DFT results

Ta$_2$O$_5$ with an amorphous structure, reaction Ta-O + HCl → Ta-Cl + H-O of one molecule with one Ta-O bond, at one 1.89 Å bond picked for a low transition state, with the attacked Ta bonded to 5 O, and the leaving O to 2 Ta at an angle of 160° to the bond, at the transition state; r2SCAN+rVV10 (remark: a learned potential made the glass; the attacked bond doesn't fully break; a higher saddle may lie on the way); interatomic distance from the attacked Ta center to the leaving-group O 1.98 Å; d(Ta–Cl) between the attacked atom and the Cl from the molecule 2.94 Å; Cl–H distance (Cl from the molecule, H the transferred atom) 1.53 Å; O···H distance (leaving atom to transferred atom) 1.19 Å